Computed values

We ran WC on SbSc$_{3}$Se$_{2}$Te$_{4}$ in R3m (remark: doubtful: it includes the strain energy of another functional's geometry) and found that its E$_{form}$ is -1.05 eV atom⁻¹.
When BaIn$_{3}$Zn in I$\bar{4}$m2 is calculated with HSE, the incompressibility is 40 GPa.
When TiNbWCu in Pmmm is calculated with GGA-PBEsol, the theoretical energy gap is 0.00 eV.
When As$_{3}$Ga$_{7}$P$_{3}$Sb in R3m is calculated with r²SCAN, the frequency of the lowest Γ-point optical mode (negative values denote imaginary frequencies) is 35.92 cm-1, the direction-averaged lattice contribution to the thermal conductivity at 300 K is 23.15 W/(m K), the basal-plane (⊥ c) lattice thermal conductivity at T = 300 K is 27.12 W/(m K), the lattice contribution to the c-axis thermal conductivity at 300 K is 15.20 W/(m K) and the mean κ$_{lat}$ of the monoisotopic crystal at T = 300 K is 23.75 W/(m K).
We ran r²SCAN on AuPtY$_{2}$ in Amm2 and found that its dimensionless electron–phonon coupling λ$_{el}$-ph is 0.307 and its electron mean free path λ (300 K) is 8.579 nm.
When AgAlTe$_{2}$ in Pmn2$_{1}$ (biaxial ε$_{∥}$ = +0.8%, (100) plane) is calculated with SCAN+rVV10, the total energy per atom referenced to zero strain is 0.578 meV per atom and the ⟨σ$_{∥}$⟩ (tension positive) is 0.500 GPa.
We ran GGA-PBEsol on Ga$_{5}$P$_{4}$Sb in I$\bar{4}$m2 and found that its transverse elastic wave velocity in the polycrystal is 3.189 km/s and its elastic-constant Debye temperature T$_{D}$ is 378.2 K.
We ran DSH+SOC on AuO$_{4}$P in C2/c and found that its theoretical energy gap is 5.32 eV.
When ScRhNiZn in F-43m is calculated with mBEEF, the Fermi-surface average of v$_{F}$ is 3.436 10⁵ m/s.
We ran r²SCAN-L on CoBiS in Pmn21 (+2.25% biaxial strain in the (010) plane) and found that its atomic volume is 18.9 Å³ per atom.
When weberite-type O$_{7}$TaY$_{3}$ in C222$_{1}$ is calculated with GGA-PBEsol, the frequency of the lowest Γ-point optical mode (negative values denote imaginary frequencies) is 83.22 cm-1, the mean electronic dielectric constant ε$_{∞}$ is 4.584 and the zero-frequency electronic refractive index (directional average) is 2.141.
We ran HSE on HgMg$_{2}$S$_{4}$Zn in P3m1 and found that its atomic volume is 22.8 Å³ per atom.